BaZnCl4 (Pbcn, No. 60), (001)-oriented surface, 6.8 Å thin film; HSE12; ionization energy: 9.1 eV
HfTi2C2N (I4mm), (110) surface, 6.6 Å film; MS-PBEl (remark: doubtful: it includes the strain energy of another functional's geometry); surface energy: 1.4 J/m2
ZnAs2F12 (P-1, No. 2), sheet, 2 monolayers; HSE06+D3; calculated smallest direct gap: 6.899 eV
PdGa (P213), (001) surface, 12.2 Å film; N12; work function: 4.2 eV
ordered MnP0.5As0.5 (Pmn21, No. 31), (010)-oriented surface, 10.6 Å thin film; r2SCAN (remark: doubtful); work function: 4.9 eV
NiAlO4 (Pmmm); PBEsol; net moment: 0.2 μB/atom
SnGeSe2 (P21/c), sheet, 1 layer; HSE06; calculated band gap: 1.8 eV
TiCrN (P4/nmm, No. 129); PBEsol; calculated band gap: 0.0 eV
UCo2Ge2 (I4/mmm, No. 139); optB88-vdW+SOC; density of states within about 0.4 eV of the Fermi level: 1.954 states/eV per atom; largest spin moment on one atom: 0.005 μB
CaLa2HfO6 (P21/c), (010) surface, 9.0 Å film; HSE06; calculated smallest direct gap: 4.549 eV
WMo3S2Se6 (Pmm2, No. 25), Fe-for-Mo substitution (FeMo) (site 2 of 3), site fraction 1/6; rVV10; substitution energy: 2.3 eV
Hf2Pt3Ni3 (P63/mmc), neutral Ni vacancy, 48-atom cell, from the pure elements; PBEsol; defect formation energy: 1.7 eV